Simulation summary

α-Al2O3 (R-3c), H–Zn complex (H_i–Zn_Al), ground-state configuration in each charge state; r2SCAN (remark: the supercell may bias an open shell's anisotropy; not checked against measurements); strain derivative of the defect formation energy, dE_f/dε, for biaxial tension in the (001) plane, q = +2, EF at the VBM -139 meV/%; strain sensitivity of the defect formation energy under [100] uniaxial tensile stress, signed minimum over orientations (q = +2, Fermi level at VBM) -71 meV/%; maximum strain derivative of the defect formation energy over orientations, uniaxial tension along [100], charge state +2, Fermi level at the VBM -38 meV/%
RuCp2 adsorbed on bare Ta(110), molecularly adsorbed at 0.81 per nm²; r2SCAN+rVV10 (remark: partly dissociated, with a bond stretched by over 18%); largest Δr(Ru–C) upon adsorption 2.425 Å; largest change in C-C bond length on adsorption 0.150 Å; largest Δr(C–H) upon adsorption 0.031 Å
amorphous InGaZnO_x (In/Ga/Zn molar ratio 2/1/3), O atom (bonded to 2 In and 2 Zn; 3.21 Å from the defect) at an O vacancy holding one H (charge -1; as H on metal; the missing O was bonded to 1 In and 3 Zn; nearest metals Zn at 2.0 Å, Zn at 2.2 Å, In at 2.2 Å, Zn at 2.4 Å and Zn at 3.2 Å); LAK on r2SCAN geometries (remark: such values missed their lab check; a learned potential made the glass; it may ionize in a larger cell; metals trap two of the electrons, and in HSE06 such forms are almost never as stable as charge +1); ¹⁷O QCC (C_Q) 3.79 MHz
orthorhombic MgZnO2 (Pmc21), Pt replacing Mg, ordered alloy; r2SCAN with HSE06 band edges (remark: spin-orbit coupling matters here, and is left out; less sure for a partly filled d or f shell; a charge may not be stable; an unsure finite-size correction; the host's gap may be too narrow); trap level Et − Ev (+3/+2) 0.08 eV; trap depth Ec − Et (+3/+2) 3.79 eV
a single Co adatom on two layers of pseudomorphic Ag on Pt(111); RPBE (remark: not checked against measurements; the added element's arrangement is assumed); lowest hopping diffusion barrier 0.010 eV
monoclinic ZrO2 (P21/c), interstitial Fe, charge state +3, 3 unpaired electrons, free-carrier scattering neglected, defect concentration 1 × 10²⁰ cm⁻³, directionally averaged; HSE06 (partly with r2SCAN force constants) + T-matrix and Boltzmann transport (remark: the same calculation in r2SCAN missed its lab check on dopants that give free carriers; the defect's scattering is probably a little low; leaves out scattering by the defect's spin or reorientation; the host's anharmonic force constants fit less well than usual); κ_lat(200 K) 12.6 W m⁻¹ K⁻¹; κ_lat(400 K) 6.87 W m⁻¹ K⁻¹; κ_lat(600 K) 4.96 W m⁻¹ K⁻¹
the aqueous oxidation of the Si-Si bond of SiH-Si at a corner of a ten-atom cage cut from silicon and capped with H, as on a (111) face (a cluster model of silicon) by H2SO5, 3 further explicit waters, etchant at 1 mol/L, its parts already together, one-step oxidation; PBE0-D3(BJ)/SMD//B3LYP-D4 (remark: this method missed its lab check); effective activation Gibbs energy at 25 °C (maximum rise above the lowest preceding minimum, reactants included) 124.9 kJ mol⁻¹; log10 k (Eyring, per bond, k in s⁻¹, 25 °C, 1 M preassociated etchant) -9.1
Cl-terminated m-HfO2(-111) (9.2 Cl nm⁻²), reaction Hf* + 4 Cl* + 3 NH3(g) → Hf vacancy + HfCl(NH2)3(g) + 3 HCl(g) at a top Hf atom (originally bonded to 4 O and 3 Cl), 1.31 nm² slab cell; rev-vdW-DF2//r2SCAN+rVV10 (remark: r2SCAN+rVV10 missed its lab check on which materials etch; includes the strain of a crowded layer; may include a rearrangement of the surface); overall reaction energy, normalized per atom removed 3.61 eV
hexagonal Pd2Si (P-62m), Zr diffusion by exchange with a vacancy, substitutional on the Pd site, paired with V_Pd; r2SCAN (remark: this method missed its lab check; the whole cell distorts, so it may depend on the cell's size); Ea for diffusion at constant cv 1.27 eV
β-Si3N4, Ti–C complex (Ti_Si–C_Si), ground-state configuration in each charge state; HSE06 (remark: the supercell may bias an open shell's anisotropy; not checked against measurements); strain derivative of the defect formation energy, dE_f/dε, for biaxial tension in the (001) plane, q = +1, EF at the VBM -153 meV/%; strain sensitivity of the defect formation energy under [100] uniaxial tensile stress, signed minimum over orientations (q = +1, Fermi level at VBM) -146 meV/%; maximum strain derivative of the defect formation energy over orientations, uniaxial tension along [100], charge state +1, Fermi level at the VBM 86 meV/%
MgAl2O4 spinel (Fd-3m), P replacing Mg; r2SCAN; Bader charge on P for defect charge state q = +3 3.87 e; Bader charge on P for defect charge state q = +1 2.27 e; Bader charge on P for defect charge state q = 0 1.21 e; Bader charge on P for defect charge state q = -1 0.56 e
originally adsorbate-free Si(111) in the (2×2) adatom/rest-atom reconstruction, with 5.2 Cl nm⁻² added by adsorption, removal of one surface atom as SiCl2(g), 1.53 nm² slab cell; rev-vdW-DF2//r2SCAN+rVV10 (remark: not checked against measurements; a rebuilt layer, which a real surface needn't reach; an upper bound); minimum removal energy over the sites sampled, any ligands coming from the surface 3.17 eV
gaseous C2F2, name: difluoroacetylene; binary-encounter-Bethe (BEB) theory on G0W0 levels//ωB97X-D3(BJ) (remark: this method missed its lab check); maximum total electron ionization cross section σ_max 5.68 Å²
H transfer from adsorbed Ti(CH3) to the Si/Ti-terminated C54-TiSi2(131) surface (unit cell with a < b < c) to give Ti(CH2)* and H*; harmonic transition-state theory on RPBE//rev-vdW-DF2; log10(k1/s⁻¹), forward step, T = 200 °C 1.9; log10(k1/s⁻¹), forward step, T = 300 °C 3.7; log10(k1/s⁻¹), forward step, T = 400 °C 5.0; log10(k_rev/s⁻¹) at 300 °C, per site at unit coverages 10.3
La_i in amorphous HfSiO4, q = +3 e, averaged over the simulation cells; r2SCAN+rVV10 on r2SCAN geometries (remark: not checked against measurements; a learned potential made the glass; a lower path may be missing; the glass settles at the lowest site, which raises the barrier); diffusion barrier for 10 Å of travel starting at the global-minimum site 3.28 eV
aqueous cleavage of the Si-Ge bond of Si(OH)-Ge at a corner of a ten-atom cage cut from silicon and capped with H, as on a (111) face, with Si elsewhere (a cluster model of SiGe) by F⁻, 3 additional explicit water molecules, 1 M etchant, associative mechanism; LC-ωPBE-D3(BJ)/SMD//B3LYP-D4 (remark: this method missed its lab check; the change with temperature is unreliable; ωB97M-V's barriers for Ge and SiGe are far above those from measured etch rates); log10 of the pseudo-first-order Eyring rate constant per bond in s⁻¹ at 80 °C and 1 mol/L etchant -0.6
the aqueous cleavage of the Si-Si bond of SiHF-Si on an edge of a ten-atom cage cut from silicon and capped with H, as on a (100) face (a cluster model of silicon) by water (helped by NH3), 3 further explicit waters, etchant at 1 mol/L, associative path; ωB97M-V/SMD//B3LYP-D4 (remark: this method missed its lab check); electronic energy of the entrance-channel complex relative to the separated-reactant asymptote -40.8 kJ mol⁻¹; relative electronic energy of TS1 (Si–O formation and H transfer, separated reactants set to zero) -34.0 kJ mol⁻¹; relative electronic energy of the first intermediate (adduct, separated reactants = 0) -62.9 kJ mol⁻¹; electronic energy change from the isolated reactants to the second intermediate (bond cleaved, center bearing a new group) -49.6 kJ mol⁻¹; ΔEel of the H-transfer transition state TS3 vs. separated reactants -30.4 kJ mol⁻¹; Eel(product complex) − Eel(separated reactants) -121.7 kJ mol⁻¹
ZnSe (F-43m) at 6.25% Cu occupancy of the Zn site (1.4×10²¹ Cu atoms per cm³), periodic dopants in the neutral charge state, lattice vectors of the r2SCAN-relaxed undoped host, spin-orbit effects omitted; r2SCAN (remark: not checked against measurements; one dopant per cell can't show mixed charge states); free-hole-to-acceptor ratio p/NA 1
tellurium-doped InSb (F-43m) with a dopant concentration of 4.5×10²⁰ atoms/cm³ (3.12% of the antimony replaced), periodic impurity array (q = 0), undoped r2SCAN+rVV10 latt. params., w/o SOC; r2SCAN (remark: the same calculation in HSE06 missed its lab check); theoretical energy gap change due to doping, between the band edges of host character -0.004 eV
a single In adatom on Mo(110), with half a layer of O in threefold hollows (2×1), unreacted with the surface; PBEsol (remark: the same calculation in r2SCAN+rVV10 missed its lab check); adsorption energy relative to the isolated gas-phase atom (positive = exothermic) 2.72 eV
gas-phase dissociative ionization e⁻ + LaCl2(NHtBu) → LaCl(NHtBu) + Cl⁺ + 2 e⁻; PBE0-D3(BJ)//ωB97X-D3(BJ) (remark: not checked against measurements); reaction threshold energy from thermochemistry at 0 K 18.25 eV
reaction Ru(cymene)(chd)* + O* → Ru(cymene)* + cyclo[CH(O)CH2CH2CHCHCH]* on Ru(0001) precovered with 7.5 O per nm², 1.59 nm² cell, chd: 1,3-cyclohexadiene, cymene: p-cymene; harmonic transition-state theory on optB88-vdW//rev-vdW-DF2 (remark: the same calculation in rev-vdW-DF2 missed its lab check on clean surfaces' barriers; includes a transfer of charge that depends on the cell, and is probably overstated; the path may rise further; only an estimate, as no saddle converged; may be too fast, as any rise to the separated fragments isn't counted); log10(kf/s⁻¹) at 200 °C, per site at unit coverages -1.8; log10(kf/s⁻¹) at 300 °C, per site at unit coverages 0.8; log10(kf/s⁻¹) at 400 °C, per site at unit coverages 2.6
W/o-HfO2/W stack in short circuit ((001)-oriented Pca2_1 film, (110)-oriented metal), 8 cation planes thick, bcc W strained to fit the film, abrupt single-domain model, polarization counted from cubic fluorite, with 1/2 O added and 1/2 H added for each outermost cation at its top interface, polarized toward the top interface; PBEsol with a finer k-mesh on r2SCAN+rVV10 geometries (remark: not checked against measurements; includes any change in the interface's reconstruction); reaction energy for hydroxylating the stoichiometric interface from O2 and H2 at 0 K, uncorrected -4.35 eV per OH added
Ga-Zn-O in the amorphous phase (Ga:Zn at. ratio 1:5), Ga atom (neighbours O at 1.83, 1.84 and 1.86 Å; H at 1.60 Å; nearest metal Zn at 2.89 Å; 1.6 Å from the defect) at an O vacancy holding one H (charge +1; as H on metal; the missing O was bonded to 1 Ga and 3 Zn; nearest metals Ga at 1.8 Å, Zn at 2.0 Å, Zn at 2.5 Å, Zn at 2.7 Å and Ga at 3.2 Å); r2SCAN ΔSCF (remark: not checked against measurements; a learned potential made the glass; without the cell's charged background, about 0.2 eV higher per unit of positive charge); Ga 2p binding energy relative to the average for gallium in the defect-free film 0.44 eV